Computed values

According to r2SCAN on HSE06 geometries, the As$_{\mathrm{N}}$–Sc$_{\mathrm{Ga}}$ pair in Ga1 N1 (charge +2, spin 1, about Cs symmetry, nucleus: Ga with 4 N at 1.92 to 1.97 Å, 5.01 Å from the atom with the most spin, mean of 2 alike) (remark: rough, as it's sensitive to the k-mesh; the isotropic part lacks core polarization; in a test radical the isotropic part was over 25% off the all-electron value) has an A$_{iso}$(⁶⁹Ga) of -11.2 MHz and an anisotropic part (A∥ − a$_{iso}$)/2 of the ⁶⁹Ga hyperfine interaction of 2.46 MHz.